Calculated properties

formula	case	functional	remark	shortest adsorbate–surface Mo–Ti distance [Å]
Mo(CO)6 adsorbed on bare Ti(0001)	coverage 0.84 per nm², intact	rev-vdW-DF2	the program warned about an electronic state; at best metastable, as a reacted form is lower in r2SCAN+rVV10	2.70